With r²SCAN on r²SCAN+rVV10 geometries, we obtain for a C atom (bonded to H and 3 F) of intact adsorbed CHF3 on fluorinated (001) surface of monoclinic HfO2 with a bridging F coverage of 7.6 nm⁻² (at a coverage of 0.95/nm²) (remark: one of several forms of this termination; the surface is metastable, as it has a lower form) an initial-state Bader charge of C (no core hole) of 1.77 e.